Compound & Symmetry & Case & Functional & Remark & Result & experiment \\
\hline
orthorhombic TaNb$_{3}$O$_{8}$ & Cmmm, No. 65 & (010) surface plane, 3.5 Å film & SevenNet-l3i5 (machine-learned potential) & - & surface energy per unit area 1.14 J/m^2 & - \\
layered hexagonal AlN & P63/mmc & (0001) surface, 8.4 Å film & DFT-LDA & doubtful: it includes the strain energy of another functional's geometry & surface energy per unit area 1.18 J/m^2 & - \\
Hg3 S1 Se1 Te1 & P3m1 & - & Stillinger-Weber (force field) & - & V/N 28.7 Å³ per atom & - \\
rhombohedral TaNb$_{2}$C$_{3}$ & R32, No. 155 & - & r²SCAN & - & bulk modulus B 287 GPa & - \\
cubic Yb$_{4}$SeS$_{3}$ & Pm$\bar{3}$m, No. 221 & - & PET-OMat-S (machine-learned potential) & - & S-wave velocity of the polycrystalline material 1.967 km s⁻¹; Debye temperature Θ$_{D}$ from the average sound velocity 240.2 K & - \\
trigonal SnGe$_{3}$ & P3m1, No. 156 & (11$\bar{2}$0) surface plane, 6.3 Å film, hydrogen-capped & DFT-LDA & - & γ (relative to bulk and molecular H$_{2}$) 0.188 J/m^2 & - \\
Ga3Al2Sb5 & Cm & neutral Al-on-Ga antisite (site 3 of 3), 30-atom cell, from the pure elements & LAK & doubtful: it includes the strain energy of another functional's geometry & formation energy 0.10 eV & - \\
trigonal ZrSSe & P3m1, No. 156 & 2D sheet, 1 layer & DFT-LDA & doubtful & IP 5.87 eV & - \\
D8₈ Mn$_{5}$Si$_{3}$ & - & $\mathrm{Co_{Mn}}$ defect (8-fold site), 10% Co & WC & - & DOS near E$_{F}$ (about ±0.4 eV) 1.023 states/eV per atom; degree of spin polarisation around E$_{F}$ -15.61 %; net spin magnetisation per cell 18.49 μB; highest spin magnetic moment among all atomic sites 2.498 μB & - \\
orthorhombic GeSiO$_{4}$ & Cmmm, No. 65 & - & DFT-LDA & - & calculated direct band gap 2.889 eV & - \\
trigonal In$_{3}$GaN$_{4}$ & P3m1, No. 156 & $\mathrm{C_{N}}$ defect (site 2 of 4), 6.25% C & revPBE+D3(BJ) & - & calculated energy separation between the highest filled and lowest empty states 0.000 eV & - \\
trigonal Hf$_{3}$SnSe$_{8}$ & P$\bar{3}$m1, No. 164 & - & PBE+D3(BJ) & - & lattice parameter along the a axis 7.536 Å; unit-cell parameter c 6.061 Å & - \\
rhombohedral GaAlAsSb & R3m, No. 160 & $\mathrm{V_{Al}}$ (q = 0) defect, 28-atom cell, from the pure elements & PET-OMat-S (machine-learned potential) & - & formation energy 2.19 eV & - \\
C54 TiSi$_{2}$ & Fddd, No. 70 & (001) surface plane, 10.7 Å film & DFT-LDA & - & work function Φ 3.95 eV & TiSi2 (Fddd): work function 4.1 eV \\
trigonal TaW$_{3}$S$_{6}$Te$_{2}$ & P3m1, No. 156 & - & rev-vdW-DF2 & doubtful & DOS near E$_{F}$ (about ±0.4 eV) 0.259 states/eV per atom & - \\
monoclinic Zr$_{3}$S$_{4}$Se$_{2}$ & C2/m, No. 12 & 2D sheet, 2 layers & PBE0@PBE & - & calculated direct band gap 2.432 eV & - \\
orthorhombic GaTeCl & Pnnm, No. 58 & - & PBE+D3(BJ) & - & heat of formation -0.75 eV atom⁻¹ & - \\
tetragonal InPb$_{4}$Te$_{5}$ & I4/mmm, No. 139 & - & PET-OMat-S (machine-learned potential) & - & heat of formation -0.38 eV atom⁻¹ & - \\
tetragonal RbKMg$_{2}$F$_{6}$ & P4/mmm, No. 123 & $\mathrm{K_{Mg}}$ (q = 0) defect, 30-atom cell & PBE+D3(BJ) & - & net spin magnetisation per cell 0.998 μB; highest spin magnetic moment among all atomic sites 0.132 μB & - \\
spinel ZnCr2S4 & Fd-3m & - & GGA-PBEsol & - & highest spin magnetic moment among all atomic sites 2.701 μB & - \\
monoclinic HfNb$_{2}$VO$_{8}$ & P2/m, No. 10 & - & GGA-PBEsol & - & D$_{calc}$ 6.554 g/cm^3; average nearest-neighbor distance ⟨d$_{NN}$⟩ 1.990 Å; lattice parameter along the a axis 4.736 Å; b-axis length 3.056 Å; unit-cell parameter c 9.508 Å; conventional unit-cell parameter β 90.68 deg & - \\
In3Se2S & - & sheet & DFT-LDA & - & electron affinity 4.40 eV & - \\
rhombohedral Mg$_{2}$Pt$_{3}$O$_{8}$ & R$\bar{3}$m, No. 166 & $\mathrm{Bi_{Mg}}$ defect, 1 in 4 & MACE-MPA-0 (machine-learned potential) & - & energy of substitution 3.27 eV & - \\
orthorhombic WMoSe$_{4}$ & Pmmn, No. 59 & 2D sheet, 1 layer & PET-OMAD-S+D3(BJ) (machine-learned potential) & - & heat of formation -0.47 eV atom⁻¹ & - \\